Simulation summary

With DD-PBE0 on HSE06 geometries, we obtain for Zrᵢ in c-elemental silicon (q = 0, S = 1, approx. C3v) (remark: the ground state is unsure; not fully relaxed) a total spin population on the Si atoms of 1.51 electrons and a total spin population on the Zr atoms of 0.49 electrons.